Q: What does optB88-vdW give for Zr5Ge3N [P63/mcm]?
A: The density of electronic states g(E) within roughly 0.4 eV on either side of the Fermi level is 0.466 states/eV per atom.

Task: estimate the DFT-PBEsol result for Cu substituting for Ru (site 4 of 10) in MoRu5Co [P3m1] (3.33% Cu).
Answer: density of electronic states g(E) within roughly 0.4 eV on either side of the Fermi level 0.990 states/eV per atom, electron spin polarization in an energy window around E_F -0.56 % and largest atomic spin magnetic moment 1.133 μ_B

Task: estimate the DFT-PBEsol result for SrAg2Si2 [Fmmm].
Answer: density of electronic states g(E) within roughly 0.4 eV on either side of the Fermi level 0.304 states/eV per atom

Task: estimate the TM result for a neutral Y monovacancy in MgYAu2 [P4/mmm] (32-atom supercell).
Answer: density of electronic states g(E) within roughly 0.4 eV on either side of the Fermi level 0.492 states/eV per atom

Q: What does DFT (r2SCAN) give for a neutral Au-on-Pt antisite (site 2 of 3) in Mg2Pt5Au [Pbam] (32-atom cell)?
A: The density of electronic states g(E) within roughly 0.4 eV on either side of the Fermi level is 0.680 states/eV per atom.

Q: What does DFT-PBEsol give for a Cd atom occupying a Ga lattice site in Hf4ZnGa [P4/mcc] (1/4 substitution)?
A: The density of electronic states g(E) within roughly 0.4 eV on either side of the Fermi level is 0.972 states/eV per atom.

Q: What does hybrid DFT (HSE06) give for a neutral Zr self-interstitial in ScZr4 [C2/m] (30-atom supercell)?
A: The density of electronic states g(E) within roughly 0.4 eV on either side of the Fermi level is 1.007 states/eV per atom.

Task: estimate the DFT-PBEsol result for a neutral O monovacancy in CaMn7O12 [Im-3] (40-atom supercell) (remark: not the ground state).
Answer: density of electronic states g(E) within roughly 0.4 eV on either side of the Fermi level 0.384 states/eV per atom, electron spin polarization in an energy window around E_F -3.66 %, cell spin magnetic moment 53.2 μ_B and largest atomic spin magnetic moment 3.608 μ_B

Q: What does DFT-PBEsol give for a Pt atom occupying a Ni lattice site in HfNiSi2 [P4/nmm] (1/8 substitution)?
A: The density of electronic states g(E) within roughly 0.4 eV on either side of the Fermi level is 0.579 states/eV per atom.

Q: What does DFT (r2SCAN) give for an In atom occupying a Pd lattice site (site 1 of 3) in Ca2Pd4AgSb3 [P-4m2] (dopant: In, 25%)?
A: The density of electronic states g(E) within roughly 0.4 eV on either side of the Fermi level is 0.325 states/eV per atom.

Q: What does r2SCAN+D3(BJ) give for a Bi atom occupying a Pt lattice site in Pt3In2 [P6_3/mmc] (1/24 substitution)?
A: The density of electronic states g(E) within roughly 0.4 eV on either side of the Fermi level is 0.271 states/eV per atom.

Q: What does r2SCAN+SOC give for a Re atom occupying a Ta lattice site (7-fold site) in Ta3B4 [Immm] (1/15 substitution)?
A: The density of electronic states g(E) within roughly 0.4 eV on either side of the Fermi level is 0.284 states/eV per atom.